monoclinic ZrO2, fluorine interstitial (F_i), charge -1, atom: O with 3 Zr at 2.07 to 2.14 Å, 1 F at 2.28 Å and 2 O at 2.48 to 2.65 Å, 2.3 Å from the defect by DFT (r2SCAN) → O Bader charge q (ground state) -1.27 e, change in O Bader charge relative to the perfect crystal 0.03 e
InGaZnO4 (P2/m), interstitial F, Ga and Zn ordered in rows, charge -1 by DFT (r2SCAN) → ⟨q_Bader⟩ over 3 O atoms at 4.9 Å from the defect centre -1.31 e
monoclinic HfO2 (P21/c), zirconium atom occupying a hafnium lattice site (ZrHf), charge state 0 by DFT (r2SCAN) → net atomic charge from Bader analysis for one O atom 2.0 Å from the center of the defect -1.30 e, net atomic charge from Bader analysis for one O atom 2.1 Å from the center of the defect -1.30 e, mean net Bader charge of 2 oxygen atoms located 2.2 Å from the center of the defect (algebraically lower of 2 site types there) -1.35 e, O QTAIM charge (single atom, 2.2 Å from the defect centre, higher-valued of 2 site types there) -1.29 e, ⟨q_Bader⟩ over 2 O atoms at 2.3 Å from the defect centre -1.35 e, net atomic charge from Bader analysis for one Hf atom 3.3 Å from the center of the defect 2.65 e
amorphous SiO2 with 4.1 OH per nm², O atom (in a molecule with no bond to the surface; bonded to C and Si; one of 2 alike) of intact adsorbed (3-aminopropyl)triethoxysilane, coverage 0.69 per nm² by r2SCAN on r2SCAN+rVV10 geometries (remark: one small patch, and a learned potential made the glass; the surface is metastable, as it has a lower form) → ground-state q_Bader(O) -1.40 e, Bader charge of O with the core hole (hole charge included) -0.79 e, ΔN_Bader of the adsorbate (core-hole state minus ground state, overestimates charge transfer) 0.04, initial-state ΔBE(O 1s) range across like atoms (max − min) 0.11 eV
hydroxylated alpha-phase Al2O3 (0001) with 15.3 × 10¹⁴ bridging OH groups per cm², surface O atom (bonded to H and 2 Al, and to Ti of the adsorbate; donating 2 H bonds to O; level with the adsorbate-free surface's top heavy atom; O-Al 1.89 to 2.00 Å, O-adsorbate Ti 2.12 Å) beside the adsorbed product of the step O-H* + TiCl4 → O-TiCl3* + HCl, adsorbed at an areal density of 0.73/nm² by r2SCAN on r2SCAN+rVV10 geometries (remark: the product may have lower forms) → ground-state q_Bader(O) -1.47 e, Bader charge of O with the core hole (hole charge included) -0.92 e
Si(111) slab with every first-layer Si singly terminated by H, O atom (in H2O4Ru; bonded to Ru, and to 2 Si of the surface; one of 2 alike) of reacted RuO4 (split into Ru (on Si), 2 × OH (with H from the slab, on Si) and 2 × O (on Si)), adsorbed at an areal density of 0.87/nm² by r2SCAN on r2SCAN+rVV10 geometries (remark: other products may be lower) → ground-state q_Bader(O) -1.58 e
bixbyite In2O3 (Ia-3), bismuth atom occupying an indium lattice site (BiIn), charge 0, on the In site with 6 O at 2.13 to 2.23 Å, atom: O with 3 In at 2.13 to 2.23 Å and 1 Bi at 2.33 Å, 2.3 Å from the defect by DFT (r2SCAN) → O Bader charge q (ground state) -1.27 e, change in O Bader charge relative to the perfect crystal 0.02 e